DFT results

* interstitial H at the coincidence interface of tetragonal MoSi2(110) with O-terminated α-quartz SiO2(0001), area per solute 1.59 nm², supercell with 9:7 surface cells, rotation angle 19°, in-plane strains in SiO2 of 4.4% and 4%: RPBE (remark: not checked against measurements; an idealized interface, with no sites tried inside the SiO2; the partner has distorted) lowest segregation energy relative to an interstitial site in bulk MoSi2 (negative = favored) -1.68 eV
* interstitial F at the coincidence interface of tetragonal MoSi2(110) with N-terminated wurtzite AlN(000-1), area per solute 0.71 nm², supercell with 4:9 surface cells, rotation angle 0.1°, in-plane strains in AlN of -2.8% and -3.1%: RPBE (remark: not checked against measurements; an idealized interface, with no sites tried inside the AlN) lowest segregation energy relative to an interstitial site in bulk MoSi2 (negative = favored) -5.41 eV